As measured, PtSi (Pnma) has a work function of 4.97 eV. PtSi(100) in P4/nmm (outermost layer PtSi, subsurface PtSi) was studied in r²SCAN, where its work function equals 5.07 eV.
Within r²SCAN, Fe3CoSi4(10-11) in R3 (outermost layer Fe, subsurface Si and CoSi) is found to have a work function of 4.36 eV.
La2AlSb4(001) in P-4m2 (outermost layer a half-occupied layer of Al, subsurface Sb) was studied in r2SCAN+rVV10, where its work function equals 4.24 eV.
Within r²SCAN, Ti2Ni2GaSb(001) in I-42d (outermost layer a half-occupied layer of Ni, subsurface Ti) is found to have a work function of 3.92 eV.
BaPt3(0001) in R-3m (outermost layer a half-occupied layer of Ba, subsurface Pt) was studied in r²SCAN, where its work function equals 1.55 eV.
The (100) surface of A15 Zr3Au in Pm-3n (ending in Zr2Au over Zr) was studied in r²SCAN, where its work function equals 3.90 eV.
Within r²SCAN, Ca2Ni3(110) in Cmce (outermost layer Ni, subsurface CaNi) is found to have a work function of 3.29 eV.
Within r²SCAN, MgRh6As4(10-10) in P-6m2 (outermost layer Rh, subsurface 2 As) is found to have a work function of 4.80 eV.
Within r²SCAN, TmNiGa(100) in Pnma (outermost layer Tm, subsurface Ga) is found to have a work function of 2.88 eV.
Within r²SCAN, Sc5NiCu4(001) in P4/mmm (outermost layer Cu, subsurface Sc, Cu, Sc and Cu) is found to have a work function of 4.21 eV.
CaNbO3(10-11) in R3c (outermost layer a half-occupied layer of O, subsurface O and Ca) was studied in r²SCAN, where its work function equals 1.76 eV.
Y4RhAl(111) in F-43m (outermost layer 4 Y, subsurface 3 Rh) was studied in r²SCAN, where its work function equals 3.07 eV.
The (211) surface of Ba4Bi3 in I-43d (ending in Ba over Ba and Bi) was studied in r2SCAN+rVV10, where its work function equals 2.47 eV.
HfFe4Al8(101) in I4/mmm (outermost layer HfFe2Al2, subsurface Al) was studied in r²SCAN, where its work function equals 4.32 eV.
The (10-10) surface of LuAuSi in P-6m2 (ending in half a plane of Lu over Si) was studied in r²SCAN, where its work function equals 2.88 eV.
TbCu4In(100) in F-43m (outermost layer Tb, subsurface 2 Cu) was studied in r²SCAN, where its work function equals 2.92 eV.
half-Heusler GdPtSb(111) (outermost layer Sb, subsurface Pt) was studied in r²SCAN, where its work function equals 4.96 eV.
Within r²SCAN, Zr3CN2(10-11) in P-3m1 (outermost layer a half-occupied layer of N, subsurface Zr and N) is found to have a work function of 3.08 eV.
TaW3(011) in Immm (outermost layer W, subsurface W and Ta) was studied in r²SCAN, where its work function equals 4.01 eV.
MgRh4(101) in I4/m (outermost layer Rh, subsurface Rh, Rh and Rh) was studied in r²SCAN, where its work function equals 4.71 eV.
Y2Al(001) in Pnma (outermost layer Y, subsurface Al) was studied in r²SCAN, where its work function equals 3.34 eV.
The (001) surface of CaRhO3 in Cmcm (ending in CaO over O) was studied in r²SCAN, where its work function equals 3.59 eV.
Within r²SCAN, Nb6MoMn(101) in I4/mmm (outermost layer a half-occupied layer of Mn, subsurface Nb) is found to have a work function of 4.01 eV.
Within r²SCAN, TbAl2Si2(10-11) in P-3m1 (outermost layer Al, subsurface Si) is found to have a work function of 3.50 eV.
Rh5Ga2As(010) in Pbam (outermost layer a half-occupied layer of RhAs, subsurface Rh) was studied in r²SCAN, where its work function equals 4.62 eV.
Ag3Zn5(110) in Cmmm (outermost layer Ag, subsurface Zn) was studied in r²SCAN, where its work function equals 4.29 eV.
Ge5Se6(131) in C2/m (outermost layer Ge5Se6, subsurface Ge5Se6) was studied in r²SCAN, where its work function equals 5.00 eV.
SrIr2As2(001) in I4/mmm (outermost layer a half-occupied layer of Sr, subsurface As) was studied in r²SCAN, where its work function equals 1.74 eV.
MnAl(100) in Pmma (outermost layer MnAl, subsurface MnAl) was studied in r²SCAN, where its work function equals 4.69 eV.
Ti4TaC4(110) in I4/m (outermost layer Ta, subsurface TiC) was studied in r²SCAN, where its work function equals 3.00 eV.
Within r²SCAN, Ba2ZrTaO6(110) in Fm-3m (outermost layer a half-occupied layer of O, subsurface Ba2ZrTaO2) is found to have a work function of 2.81 eV.
The (101) surface of LaMnCuGe2 in I-4m2 (ending in half a plane of La over Cu) was studied in r²SCAN, where its work function equals 2.86 eV.